r²SCAN gives Fe5Co2Ni (I4/mmm) a density of states N(E) averaged over approximately E_F ± 0.4 eV of 0.595 states/eV per atom, a spin polarization near the Fermi level of -53.80 % and a highest spin moment of any atom of 2.933 μB.
HSE06 gives the (110) facet of Mg2AuAg (Fm-3m) (thickness t = 18.5 Å) (remark: doubtful: it includes the strain energy of another functional's geometry) a surface energy of 0.92 J/m2.
PBEsol+DMFT predicts that the (110) facet of Ga2V2O7 (C2/m) (thickness t = 4.9 Å) has a largest long-lived d-shell local moment in the paramagnetic state of 0.761 μB and a max. d-shell μ_inst of 1.596 μB.
AM05 predicts that LiMnSb (P4/nmm) has a highest spin moment of any atom of 3.944 μB.
PBEsol predicts that WRu2Zn (P4/mmm) has a density of states N(E) averaged over approximately E_F ± 0.2 eV of 0.525 states/eV per atom, an average v_F of 3.991 10⁵ m/s, a Voigt–Reuss–Hill shear modulus of 93.84 GPa, an E_Hill of 250.9 GPa, a second-order elastic constant C11 of 334.5 GPa and a second-order elastic constant C12 of 254.7 GPa.
PET-OMat-S (machine-learned potential) gives Mg2ScPd (F-43m) a Voigt–Reuss–Hill shear modulus of 18.99 GPa, an E_Hill of 52.10 GPa, a second-order elastic constant C11 of 77.79 GPa, a second-order elastic constant C12 of 62.67 GPa, a second-order elastic constant C44 of 34.54 GPa and a Poisson's ratio from the Hill-averaged bulk and shear moduli of 0.372.
LDA predicts that Ta2NbMoS8 (Pmm2) has a density of states N(E) averaged over approximately E_F ± 0.4 eV of 0.567 states/eV per atom.
LDA gives the (110) facet of SnTe3 (P4/mmm) (thickness t = 18.9 Å) (remark: doubtful) a workfunction of 4.66 eV.
MACE-MPA-0 (machine-learned potential) predicts that a Zr substitutional on Bi (Zr_Bi) in a sheet of MgBi2Te4 (1 out of 8) has a substitution energy E_sub of -1.25 eV.
HSE06 predicts that Cu substituting for Co in Co2HfSi2 (I4/mmm) (1 in 10) has a substitution energy E_sub of 1.10 eV.
LDA gives a Ge substitutional on Re (Ge_Re) in ReSTe (F-43m) (1 out of 16) (remark: doubtful: it includes the strain energy of another functional's geometry) a substitution energy E_sub of 1.74 eV.
r²SCAN gives Ga4Al2PSb4As (P1) a hole effective mass m_h* harmonically averaged over directions of 0.165 m0 and a ΔE_mix vs. R3 Ga4Al2PAs5 and R3 Ga4Al2PSb5 of 2.793 meV atom⁻¹.